Simulation summary

An O atom (bonded to 1 In and 3 Zn at 1.97 to 2.09 Å) in non-crystalline In-Zn oxide of metal composition In:Zn = 1:3 (defect-free quenched configuration #7) was studied in HSE06 on r²SCAN geometries (remark: such values missed their lab check; a learned potential made the glass), where its oxygen-17 quadrupolar coupling C_Q equals 3.68 MHz.